Crystal  Space group  Case  Method  Result
O2 Rb1 V1  P4/mmm  -  PBE  N(E) within ~0.2 eV of EF 0.896 states/eV per atom; mean Fermi speed 1.547 10⁵ m/s; near-EF spin polarization 100 %; largest atomic spin magnetic moment 2.587 Bohr magnetons
Cu3Au-type TiZn3  -  using the TiPd3 cell parameters  WC  N(E) within ~0.2 eV of EF 0.785 states/eV per atom; mean Fermi speed 3.553 10⁵ m/s
Lu2 Sc2 Si3  P-6m2  at 6 GPa  PBEsol  N(E) within ~0.2 eV of EF 0.638 states/eV per atom
C1 N1 Ti4  I-4m2  uniaxially strained by -2% along [100]  PBEsol  N(E) within ~0.2 eV of EF 0.513 states/eV per atom; ΔE vs. the undeformed cell 6.851 meV per atom; tension-positive uniaxial stress -8.383 GPa